According to r2SCAN+rVV10 with HSE06 band edges, P-31m SrSb$_2$O$_6$(10-12)/Cmcm Ta$_3$N$_5$(110) has a valence offset (film less substrate) of -2.14 eV and a conduction offset (film less substrate) of 0.483 eV.

At the r2SCAN+rVV10 with HSE06 band edges level, P213 PtAl(111) on P63/mmc GaS(0001) (remark: this method failed a lab check: a barrier's change between two metals on one substrate) shows an electron barrier of 0.423 eV and a hole barrier of 1.85 eV.

According to r2SCAN+rVV10 with HSE06 band edges, the 2D heterostructure Ca(OH)$_2$/WTe$_2$ (remark: this method failed a lab check: barrier for holes) has a hole barrier from the lower sheet into the upper of 1.47 eV.

According to r2SCAN+rVV10 with HSE06 band edges, C2/c Y$_2$MoO$_6$(010)/P2$_1$/m ZrSe$_3$(001), fit 2 has a valence offset (film less substrate) of -1.79 eV and a conduction offset (film less substrate) of 0.599 eV.